Compound & Space group & Theory & Formation energy [eV per atom] \\
\hline
YScRu4 & No. 216 & r2SCAN & -0.31 \\
MnTiF6 & R-3 & r²SCAN+U & -3.41 \\
C18H14N2 & No. 7 & r²SCAN+rVV10 & -0.01 \\
Ca2GeAs2 & No. 36 & r2SCAN & -0.94 \\